Within DFT-LDA, a freestanding sheet of AsBi2Sb3Se4Te5 (uniaxially strained by +1.2% along a shortest lattice vector) is found to have a lattice constant a of 4.139 Å, a lattice constant b of 21.27 Å, a mean distance to the nearest neighbour of 2.872 Å, a height between the outermost atoms of 7.054 Å, a shortest distance from Se to its first shell of neighbours of 2.756 Å and a longest distance from Se to its first shell of neighbours of 3.059 Å.
monoclinic AuCu3Sn4 in P2/m (pressurized to 1.5 GPa) was studied in GGA-PBE, where its lattice constant a equals 5.190 Å, its lattice constant b equals 4.238 Å, its lattice constant c equals 7.317 Å, its density equals 8.897 g/cm³, its mean distance to the nearest neighbour equals 2.647 Å and its shortest distance from Sn to its first shell of neighbours equals 2.669 Å.
Within GGA-PBE, rhombohedral Al5GaN6 in R3 is found to have a lattice constant a of 5.442 Å, a lattice constant c of 15.18 Å, a density of 3.693 g/cm³ and a mean distance to the nearest neighbour of 1.906 Å.
Within GGA-PBEsol, BaSc2SnO6 in R32 (at 16 GPa) is found to have a lattice constant a of 5.535 Å, a lattice constant c of 13.54 Å, a density of 6.128 g/cm³, a mean distance to the nearest neighbour of 2.017 Å, a shortest distance from O to its first shell of neighbours of 1.965 Å and a longest distance from O to its first shell of neighbours of 2.127 Å.
Mo2Se3Te in P3m1 (-0.75% biaxial strain in the (0001) plane) was studied in PBE+D3(BJ), where its lattice constant a equals 3.306 Å, its lattice constant c equals 13.00 Å, its density equals 7.505 g/cm³, its mean distance to the nearest neighbour equals 2.558 Å, its shortest distance from Mo to its first shell of neighbours equals 2.523 Å and its longest distance from Mo to its first shell of neighbours equals 2.701 Å.
tetragonal O4TiV in P-42_1m (ε_[001] = -1%, uniaxial) was studied in GGA-PBEsol, where its lattice constant a equals 4.573 Å, its lattice constant c equals 5.706 Å, its density equals 4.532 g/cm³, its mean distance to the nearest neighbour equals 1.891 Å, its shortest distance from V to its first shell of neighbours equals 1.867 Å and its longest distance from V to its first shell of neighbours equals 1.938 Å.
Within DFT-LDA, monoclinic Al3Au2Ga3Ir2 in Pm (ε_[001] = -0.8%, uniaxial) is found to have a lattice constant a of 5.187 Å, a lattice constant b of 4.242 Å, a lattice constant c of 7.294 Å, a density of 11.06 g/cm³, a mean distance to the nearest neighbour of 2.507 Å and a shortest distance from Au to its first shell of neighbours of 2.474 Å.
monoclinic ordered Ta1.5Nb0.5O5 in Pm was studied in GGA-PBEsol, where its lattice constant a equals 3.842 Å, its lattice constant b equals 3.861 Å, its lattice constant c equals 13.02 Å, its density equals 6.841 g/cm³, its mean distance to the nearest neighbour equals 1.930 Å and its β of the conventional cell equals 90.24 °.
NiAs-type MoN in P63/mmc was studied in r²SCAN, where its lattice constant a equals 2.853 Å, its lattice constant c equals 5.675 Å, its density equals 9.125 g/cm³ and its mean distance to the nearest neighbour equals 2.174 Å. In experiments on MoN (hexagonal), the density is 9.2 g/cm³ (298 K).
trigonal ReSe3TaTe in P3m1 (pressurized to 6 GPa) was studied in PBE+D3(BJ), where its lattice constant a equals 3.339 Å, its lattice constant c equals 12.10 Å, its density equals 10.40 g/cm³, its mean distance to the nearest neighbour equals 2.566 Å, its shortest distance from Re to its first shell of neighbours equals 2.510 Å and its longest distance from Re to its first shell of neighbours equals 2.515 Å.
Within r²SCAN, monoclinic Ca4O8PbSn in P2/m (-2% isotropic strain within the (100) plane) is found to have a lattice constant a of 5.879 Å, a lattice constant b of 3.266 Å, a lattice constant c of 9.576 Å, a density of 5.546 g/cm³, a mean distance to the nearest neighbour of 2.180 Å and a shortest distance from O to its first shell of neighbours of 2.021 Å.
Within rev-vdW-DF2, 1T-TaSe2 in P-3m1 (+1% biaxial strain in the (0001) plane) is found to have a lattice constant a of 3.504 Å, a lattice constant c of 6.233 Å, a density of 8.491 g/cm³, a mean distance to the nearest neighbour of 2.611 Å, a shortest distance from Ta to its first shell of neighbours of 2.611 Å and a longest distance from Ta to its first shell of neighbours of 2.611 Å. In experiments on unstrained TaSe2 (1T, P-3m1), a = 3.477, c = 6.272 Å and the density is 8.569 g/cm³.